Simulation summary

formula & space group & case & functional & remark & result & experimental value \\
\hline
OsZn$_{2}$Cl$_{8}$ & P$\bar{1}$ & - & r2SCAN+rVV10 & - & net magnetic moment 0.0 μB/atom & - \\
tetragonal Y$_{2}$Ge$_{2}$O$_{7}$ & - & holes & HSE06 with spin–orbit coupling & The holes are so heavy that they may hop rather than move in bands, which the calculation assumes & highest power factor over relaxation time (900 K) 8.9 ×10¹⁰ W/(m K² s) & - \\
VMgBiO$_{5}$ & P2$_{1}$/c & $\mathrm{Li_{Mg}}$, in the growth regime where the defect forms most readily & r2SCAN with HSE06 band edges & - & formation energy with Fermi level in mid gap 0.59 eV & - \\
Ga$_{2}$Th & P6/mmm & - & HSE06 with spin–orbit coupling & - & undoped Seebeck coefficient (300 K) -40 μV/K; undoped Seebeck coefficient (600 K) -68 μV/K; undoped Seebeck coefficient (900 K) -80 μV/K & - \\
ThMn12-type Co$_{12}$Y & - & - & r2SCAN with spin–orbit coupling & - & orbital moments (spins along a, Y) -0.019 μB & - \\
IrBaO$_{2}$ & Cmcm & 193Ir Mössbauer spectrum & r2SCAN meta-GGA & - & quadrupole splitting (Ir) 1.74 mm/s; field gradient Vzz (Ir) 10.4 ×10²¹ V/m²; field gradient's asymmetry (Ir) 0.72 & - \\
Al$_{4}$Pt$_{3}$IrCa$_{2}$ & P$\bar{4}$m2 & - & r2SCAN meta-GGA & - & field gradient Vzz (Ir) 18.1 ×10²¹ V/m²; field gradient's asymmetry (Ir) 0.00 & - \\
BaTi2F10 & C2/c & Y on Ba's site, in the growth that favours it most & r2SCAN with HSE06 band edges & further charges may be stable & formation energy with Fermi level in mid gap -0.60 eV & - \\
Fe$_{4}$LuBaO$_{7}$ & P2$_{1}$ & - & r2SCAN meta-GGA & - & mean field temperature 367 K & - \\
CmIrH6 & R-3m & - & r2SCAN meta-GGA & - & field gradient Vzz (Ir) -1.34 ×10²¹ V/m²; field gradient's asymmetry (Ir) 0.01; quadrupole coupling size (Ir) 26.5 MHz; highest NQR line (Ir) 13.2 MHz & - \\
interface between SiO$_{2}$ and 3C-SiC(100) & - & - & r2SCAN with dielectric-dependent hybrid r2SCAN band edges & a learned potential made the glass; this method failed its lab check & hole barrier 4.45 eV; photoemission threshold 5.79 eV & the interface of SiO2 with SiC (3C): valence band offset = 2.9 eV (SiC's edge is the higher) \\
alpha-Al$_{2}$O$_{3}$ & R$\bar{3}$c & $\mathrm{Hf_{Al}}$–$\mathrm{Cl_{O}}$ complex & HSE06 hybrid DFT & the host may rearrange around Cl_O–Hf_Al(-2); the host may rearrange around Cl_O–Hf_Al(-3); some electrons of Cl_O–Hf_Al(-3) may be the host's own; a lower state of Cl_O–Hf_Al(-3) may be missing & transition level above valence band (-2/-3) 8.00 eV; transition level below conduction band (-2/-3) 0.12 eV & - \\
NbBiO$_{4}$ & P$\bar{1}$ & $\mathrm{V_{Nb}}$, Wyckoff position 2i (0.26, 0.67, 0.18) & r2SCAN with HSE06 band edges & further charges may be stable & classical barrier to nonradiative capture (electron capture at charge -1) 0.17 eV; emission peak if radiative (electron capture at charge -1) 0.93 eV & - \\
SnGaAuPdBa & P4/nmm & - & r2SCAN meta-GGA & - & field gradient Vzz (Au) -12.4 ×10²¹ V/m²; field gradient's asymmetry (Au) 0.00; quadrupole coupling size (Au) 164 MHz; highest NQR line (Au) 82.0 MHz & - \\
Zr3O3N2 & Cm & V on Zr's site, site 2a at 0.67 0 0.19, in the growth that favours it most & r2SCAN with HSE06 band edges & further charges may be stable & formation energy with Fermi level at valence band top (charge +1) 0.30 eV & - \\
Zn$_{2}$AuCa$_{4}$ & I4/mmm & - & r2SCAN meta-GGA & - & quadrupole coupling size (Au) 218 MHz; highest NQR line (Au) 109 MHz & - \\